* RbK2Cu3AsP (space group R3m): LDA (remark: doubtful) ε(0) 12.1
* tetragonal Ru3MnV2 (space group P4/mmm, No. 123): PBEsol+DMFT (remark: not the ground state) largest persistent d-electron local moment in the paramagnet 3.593 Bohr magnetons, largest equal-time local magnetic moment of any d shell 3.758 Bohr magnetons
* ZrAgSn (space group F-43m): HSE06 lowest zone-center optical phonon frequency (negative if imaginary) 151.4 1/cm
* triclinic Ag2SrSiS3Se (space group P1, No. 1), keeping the BaAg2SiS3Se lattice: HSE06 (remark: doubtful) lowest zone-center optical phonon frequency (negative if imaginary) 15.01 1/cm
* trigonal Ga2Zn2ScY (space group P-3m1, No. 164): r2SCAN density 5.989 g/cm3, mean NN distance 2.660 angstrom, unit-cell parameter a 4.299 angstrom, lattice constant c 6.999 angstrom, mean distance between the zinc site and the 3 closest atoms 2.484 angstrom
* orthorhombic HgCdMgS3 (space group Imm2, No. 44): PBEsol unit-cell parameter a 4.108 angstrom, b 4.110 angstrom, lattice constant c 17.16 angstrom, density 4.968 g/cm3, mean NN distance 2.488 angstrom, average distance from S to its 4 nearest neighbors 2.504 angstrom
* tetragonal AuNiRh4 (space group P4/mmm, No. 123): MACE-MPA-0 (machine-learned potential) bulk modulus B0 201 GPa
* CdZn3S3Te (space group P3m1): PBEsol volume 22.4 Å3/atom